Computed values

Crystal & System & Functional & Remark & Result \\
\hline
a-HfO$_2$ (6.7 OH/nm²) & reaction [C2H5O]* + HfCl4 → Cl* + [C2H5O]HfCl3 at a full inhibitor layer of ethanol (bound by EtOH + OH* → C2H5O* + H2O; 5.9 per nm²), less one molecule per cell,, 1.19 nm² periodic slab, gas held at 10 Pa & transition-state theory on r2SCAN+rVV10 & not checked against measurements; in the adsorbed product the ligand only bridges to the surface; one patch of a glass that a learned potential made; the separated products may be too high; with estimated vibrations & Arrhenius activation energy for desorption of the gaseous product at 250 °C 1.25 eV; log10 A (s⁻¹) for desorption of the gaseous product at 250 °C 20.0; log10 k in s⁻¹ for the product desorption step at 250 °C 7.9 \\
amorphous SiO2 with 4.1 OH per nm² & reaction O-H* + Ru(EtCp)2 → O-Ru(EtCp)* + EtCpH (Ru(EtCp)2 = bis(ethylcyclopentadienyl)ruthenium) at a full inhibitor layer of butyl(dimethylamino)dimethylsilane (bound by SiMe2(nBu)(NMe2) + H* → SiC6H15* + C2H7N; 2.1 per nm²), 1.45 nm² cell, gas at 10 Pa & transition-state theory on r2SCAN+rVV10 & not checked against measurements; one patch of a glass that a learned potential made; the separated products may be too high; the slab has a lower form; with estimated vibrations & Arrhenius activation energy for desorption of the gaseous product at 250 °C 0.82 eV; log10 A (s⁻¹) for desorption of the gaseous product at 250 °C 17.7; log10 k in s⁻¹ for the product desorption step at 250 °C 9.8 \\
a-Si$_3$N$_4$ surface bearing 4.3 NH$_2$ groups and 4.3 NH groups per nm² & reaction N-H* + TiI4 → N-TiI3* + HI, 1.16 nm² periodic slab, gas held at 10 Pa & transition-state theory on optB88-vdW//r2SCAN+rVV10 & not checked against measurements; its edge-sharing tetrahedra may be unusually reactive; one patch of a glass that a learned potential made; other bonds change too; the adsorbed by-product has given its proton to another atom; the slab has a lower form & Arrhenius activation energy for desorption of the gaseous product at 250 °C 0.82 eV; log10 k in s⁻¹ for the product desorption step at 250 °C 7.9 \\